Computed values

hybrid DFT (HSE06) predicts that K₂Na₂MgZn₃P₄ (space group Fmm2, no. 42) (under uniaxial strain of +3% in the [100] direction) has a calculated smallest direct gap of 1.570 eV, a strain energy per atom of 4.442 meV/atom and a longitudinal stress in uniaxial tension (+) or compression (−) of 2.095 GPa.
DFT (r2SCAN) gives CdGa₂Se₄ (space group P-42m, no. 111) (lattice fixed to that of ZnGa₂Se₄) a calculated smallest direct gap of 1.718 eV. In experiments on unstrained CdGa2Se4 (I-4), the smallest direct gap is 2.41 eV (optical absorption).